1. InGaAl2As2Sb2 (Pm): r²SCAN unit-cell parameter a 7.376 angstrom, b lattice parameter 4.258 angstrom, c 7.406 angstrom, mass density 4.777 g/cm^3, average nearest-neighbor distance 2.559 angstrom, β (conventional cell) 109.2 degrees
2. ordered MgGe0.5Si0.5O3 (R3): PBE unit-cell parameter a 4.901 angstrom, c 13.77 angstrom, mass density 4.266 g/cm^3, average nearest-neighbor distance 1.867 angstrom, shortest O nearest-neighbour distance 1.788 angstrom, longest O–X distance (X = first-shell neighbor) 2.214 angstrom